We ran r²SCAN on r²SCAN+rVV10 geometries on an F atom (bonded to 3 Al of the surface) of reacted HF (split into F (on Al) and H (on O)) on amorphous Al2O3 with 7.2 F per nm² (coverage 0.90 per nm²) (remark: one small patch, and a learned potential made the glass; the surface is metastable, as it has a lower form; other products may be lower) and found that its ground-state q_Bader(F) is -0.91 e, its final-state Bader charge of F, including the core-hole charge is -0.11 e and its core-hole-induced increase in the adsorbate's Bader electron count (overestimates CT) is 0.19.
When an F atom (bonded to Si of the surface) of reacted XeF2 (split into CH3FXe (with CH3 from the slab, with no bond to the surface) and F (on Si)) on α-cristobalite SiO2(101) with 4.9 Si-CH3 per nm² (coverage 0.61 per nm²) is calculated with r²SCAN on r²SCAN+rVV10 geometries (remark: other products may be lower), the ground-state q_Bader(F) is -0.86 e, the final-state Bader charge of F, including the core-hole charge is -0.03 e and the core-hole-induced increase in the adsorbate's Bader electron count (overestimates CT) is 0.14.
When the complex formed by a F interstitial and N on a lattice site in Ge (at the measured lattice, charge 0, atom: F with 1 Ge at 1.80 Å, part of the defect) is calculated with DFT-r2SCAN, the F Bader charge q (ground state) is -0.75 e.
We ran r²SCAN on r²SCAN+rVV10 geometries on an F atom (bonded to Mo; F-Mo 1.86 Å) of intact adsorbed MoF6 on hydroxylated monoclinic HfO2(-111), with 2.3 terminal OH and 2.3 bridging OH per nm² (coverage 0.76 per nm²) (remark: partly dissociated, with a bond stretched by over 18%) and found that its ground-state q_Bader(F) is -0.54 e, its final-state Bader charge of F, including the core-hole charge is 0.05 e and its core-hole-induced increase in the adsorbate's Bader electron count (overestimates CT) is 0.37.
We ran r²SCAN on r²SCAN+rVV10 geometries on an F atom (bonded to C; one of 3 alike) of intact adsorbed CF3 on bare NiAl(110) (coverage 1.08 per nm²) (remark: at best metastable, as a reacted form is lower) and found that its ground-state q_Bader(F) is -0.69 e, its final-state Bader charge of F, including the core-hole charge is 0.03 e, its core-hole-induced increase in the adsorbate's Bader electron count (overestimates CT) is 0.30 and its initial-state F 1s CLS range over like atoms (max − min) is 0.06 eV.
When an F atom (in F2S, which has no bond to the surface; bonded to S; one of 2 alike) of reacted SF6 (split into F2S (with no bond to the surface) and 4 × F (on Ti)) on bare TiN(100) surface (at a coverage of 0.86/nm²) is calculated with r²SCAN on r²SCAN+rVV10 geometries (remark: other products may be lower), the ground-state q_Bader(F) is -0.66 e.
When the complex formed by the Zn vacancy and F on the O site in ZnO (zinc oxide) (charge -1, atom: F with 3 Zn at 2.04 to 2.05 Å, part of the defect) is calculated with DFT-r2SCAN, the F Bader charge q (ground state) is -0.78 e.
When an F atom (in F4W; bonded to W, and to Al of the surface; one of 2 alike) of reacted WF6 (split into F4W (on Al and N) and 2 × F (on Al)) on bare AlN(10-10) surface (at a coverage of 1.08/nm²) is calculated with r²SCAN on r²SCAN+rVV10 geometries (remark: other products may be lower), the ground-state q_Bader(F) is -0.83 e, the final-state Bader charge of F, including the core-hole charge is -0.05 e and the core-hole-induced increase in the adsorbate's Bader electron count (overestimates CT) is 0.24.